Calculated properties

[PET-OMat-S (machine-learned potential)] TlSnCl₃ (P1̄, No. 2), neutral Sn self-interstitial (Snᵢ), 30-atom host supercell, chemical potentials taken from the elemental phases (remark: doubtful: it includes the strain energy of another functional's geometry): formation energy = 1.92 eV